Computed values

rhombohedral perovskite KNbO3 ((11-20)-plane biaxial strain: -4.5%) was studied in PET-OMAD-S (machine-learned potential), where its energy relative to the unstrained cell equals 49.57 meV/atom and its mean in-plane stress, positive in tension equals -15.43 GPa.
HfSnS2Te2 (P-3m1, no. 164) ((0001) biaxial strain, ε∥ = +2%, ε⊥ = 0) was studied in r2SCAN+D3(BJ) (remark: doubtful), where its energy relative to the unstrained cell equals 7.961 meV/atom.
Hg3Zn5S7Se (P3m1) was studied in PET-MAD-S 1.6 (machine-learned potential), where its shear modulus (Hill average) equals 23.13 GPa, its Young's modulus (Hill average) equals 61.99 GPa, its elastic constant C11 equals 92.25 GPa, its elastic constant C12 equals 48.81 GPa, its elastic constant C13 equals 44.02 GPa and its elastic constant C33 equals 126.0 GPa.
Within EAM (force field), NiAgCuAl (Pmmm, no. 47) (remark: doubtful: it relaxed to a cell whose proportions differ from the given one's by over 8%; without LO-TO splitting) is found to have a highest zone-center phonon frequency of 281 cm⁻¹.
Ca2Ni2O5 (P4/mmm, no. 123) ((110)-plane biaxial strain: +3.6%) was studied in HSE06, where its energy relative to the unstrained cell equals 26.45 meV/atom and its mean in-plane stress, positive in tension equals 10.26 GPa.
Within PBEsol, CaTeO3 (P21/c) is found to have a calculated smallest direct gap of 3.499 eV.
Within HSEsol, MgMnO2 (P21/m) (+1.5% shear strain between [100] and [010]) is found to have a calculated smallest direct gap of 3.729 eV and a largest spin moment on one atom of 4.521 μB.
Within r2SCAN, Ti2Cr (I4/mmm, no. 139) ((001)-plane biaxial strain: -1.5%) is found to have a density of states within about 0.2 eV of the Fermi level of 1.571 states/eV per atom, a mean Fermi velocity of 2.546 10⁵ m/s, an energy relative to the unstrained cell of 5.927 meV/atom and a mean in-plane stress, positive in tension of -3.767 GPa.
Within r2SCAN, Co4Ga3Ge (R-3m, no. 166) (same cell size and shape as Co4Ga3Sn) is found to have a density of states within about 0.2 eV of the Fermi level of 0.424 states/eV per atom, a spin polarisation near the Fermi level of 14.40 %, a shear modulus (Hill average) of 58.88 GPa, a Young's modulus (Hill average) of 152.8 GPa, an elastic constant C11 of 217.2 GPa and an elastic constant C12 of 92.16 GPa.
Within TM, Fe2PdMn6 (C2/m, no. 12) (remark: not the ground state; doubtful) is found to have a net magnetic moment of 0.2 μB per atom.
C2H6N10O2 (P-1, no. 2) was studied in HSE06+BSE, where its binding energy of the lowest direct exciton equals 1.718 eV, its energy of the lowest bright exciton equals 3.389 eV and its refractive index at 589 nm with excitons equals 1.883.
Zr2TiVS8 (P-3m1) (at 4 GPa) was studied in r2SCAN+D3(BJ), where its change in volume equals -7.891 %.
Within PBEsol, BaPbTi2O6 (Amm2, no. 38) (at 20 GPa) is found to have a static dielectric constant of 302.
Within PBEsol, CaHfPb2O6 (P4mm, no. 99) is found to have a volume of 15 Å³ per atom.
ordered CdBeSe0.5Te1.5 (P3m1, no. 156) was studied in PBEsol, where its formation energy equals -0.3 eV per atom.
CdAlNO (Pmc21, no. 26) (same cell size and shape as ZnAlNO) was studied in PBEsol (remark: doubtful), where its hole mass (harmonic mean over directions) equals 0.829 m_e.
Ru2Ni (Pnma, no. 62) was studied in MACE-MPA-0 (machine-learned potential), where its formation energy equals 0.1 eV per atom.
C18H16N2O4 (P-1, no. 2) ((100)-plane biaxial strain: -3%) was studied in HSE06+D3 (remark: doubtful), where its mean electron effective mass equals 1.98 electron masses.
Within r2SCAN, KTiF2Cl2 (P4/mmm) is found to have a density of states within about 0.2 eV of the Fermi level of 0.359 states/eV per atom, a spin polarisation near the Fermi level of 100 % and a largest spin moment on one atom of 0.904 μB.
YInAl2O6 (Cm, no. 8) was studied in LDA (remark: doubtful: it includes the strain energy of another functional's geometry), where its formation energy equals -3.1 eV per atom.
Within r2SCAN, Ca4Rh2Au2CN (I4/mmm, no. 139) (same cell size and shape as Sr4Rh2Au2CN) is found to have a mean distance to the nearest neighbour of 2.477 Å and a mean distance from the Ca site to its 2 nearest neighbours of 2.703 Å.
SrNiPb2 (Cmcm) (at 3 GPa) was studied in r2SCAN, where its lattice constant a equals 4.676 Å, its lattice constant b equals 18.51 Å, its lattice constant c equals 4.690 Å, its density equals 9.175 g/cm³, its mean distance to the nearest neighbour equals 2.782 Å and its shortest distance from Sr to its first shell of neighbours equals 3.488 Å.
Hf4ZrN4 (I4/m, no. 87) ((001) biaxial strain, ε∥ = -1.5%, ε⊥ = 0) was studied in PBEsol (remark: doubtful: the average over energy may be far from the value at the Fermi level itself, and can even change the other way), where its density of states within about 0.2 eV of the Fermi level equals 0.428 states/eV per atom.
L12 TaRh3 was studied in MS2, where its density of states within about 0.2 eV of the Fermi level equals 0.430 states/eV per atom and its mean Fermi velocity equals 5.826 10⁵ m/s.